We ran r2SCAN meta-GGA on BaGa2Se4 (space group Cccm, no. 66) and found that its density is 4.78 g/cm³, its energy above competing phases is -37 meV/atom and its cohesive energy is 3.83 eV/atom. In the lab, BaGa2Se4 (Cccm) shows a density of 4.78 g/cm³ (SrAl2Se4 type, directly measured density).